Computed values

K<sub>2</sub>Cu<sub>5</sub>(OH)<sub>4</sub>Cl<sub>8</sub>·2H<sub>2</sub>O in Pc | DFT (r2SCAN) | bulk over shear modulus 2.19 | longitudinal sound speed 3.63 km/s | transverse sound speed 1.94 km/s | mean sound speed 2.16 km/s | Debye temperature 259 K | minimum lattice thermal conductivity 0.68 W/(m K)
AgPbCl<sub>3</sub> in Cm | r²SCAN+rVV10 | distance to the next valence band 0.10 eV
Cr<sub>2</sub>TiO<sub>8</sub> in C2/c | r²SCAN+rVV10 shifted to the HSE06 gap | refractive index at 589 nm (nearly perpendicular to the bc plane) 2.15 | refractive index at 589 nm (along b) 2.34 | refractive index at 589 nm (at 8° from c) 2.36
KZnBi in P6<sub>3</sub>/mmc | r²SCAN+rVV10 | interband ε2 (0.5 eV) 12 | interband ε2 (0.75 eV) 7.6 | interband ε2 (1 eV) 5.7 | interband ε2 (1.25 eV) 4.8 | interband ε2 (1.5 eV) 4.2 | interband ε2 (2 eV) 4.9
Hg<sub>2</sub>GeSe in Pmn2<sub>1</sub> | r²SCAN+rVV10 | colour CIELAB (L*) 78 | colour CIELAB (a*) -3 | colour CIELAB (b*) 2 | colour CIELAB (C*) 4
Cs2MnInCl6 in R-3m | hybrid DFT (HSE06) | sizes of the largest moments within atomic spheres (Mn) 4.38 μB
Sr<sub>2</sub>AlSn in P2<sub>1</sub>/m | DFT (r2SCAN) | states at Fermi level with spin-orbit coupling 0.48 per eV per atom
BaSnTe<sub>2</sub> in P4/mmm | r²SCAN+rVV10 | calculated least direct gap with spin-orbit coupling 0.55 eV